DFT (PBEsol) run on aminated monoclinic HfO2(001) bearing 3.8 μ-NH2 and 3.8 μ-OH per nm², band of the bend of OH bonded to two Hf (the 2nd highest in wavenumber of 3 such; one mode per cell) at the reacting site after the step N-H* + HfCl4 → N-HfCl3* + HCl, cell covering 1.1 square nanometres (remark: not checked against measurements; the product may have lower forms; rough, from few k-points) finished: total in-plane IR intensity per cell (both components added) = 140 km/mol
DFT (PBEsol) run on hydroxylated α-cristobalite SiO2(101) (single silanols, 4.9 OH/nm²), band of the umbrella of CH3 bonded to Ga (2 modes per cell) at the reacting site after the step Hf-O-H* + GaMe3 → Hf-O-GaMe2* + CH4 (earlier: HfCl4 binds at O-H and loses Cl as HCl, then H2O replaces the grafted group's Cl with OH, releasing HCl (three times)), cell covering 1.6 square nanometres (remark: not checked against measurements; the product may have lower forms; rough, from few k-points) finished: total in-plane IR intensity per cell (both components added) = 17 km/mol
r2SCAN+rVV10 run on clean (2 × 1) Si(001) surface, band of the symmetric stretch of H bonded to Ge and Si (one mode per cell) at the reacting site after the step Ge2H6(g) → Ge2H5* + H* (at the two atoms of one dimer (bare Ge and bare Ge)), cell covering 2.4 square nanometres (remark: not checked against measurements; the product may have lower forms) finished: infrared intensity per cell for polarization perpendicular to the surface = 3.4 km/mol
DFT (PBEsol) run on β-Si3N4(0001) with 6.0 NH2 and 6.0 NH per nm², band of the rock of NH2 bonded to Si (mixed with the antisymmetric Si-N stretch of NH bonded to two Si; 4 modes per cell) at the reacting site before the step N-H* + HfCl4 → N-HfCl3* + HCl, 1.5 nm² cell (remark: not checked against measurements; less sure, as it couples to atoms that were held) finished: infrared intensity per cell for polarization perpendicular to the surface = 8.6 km/mol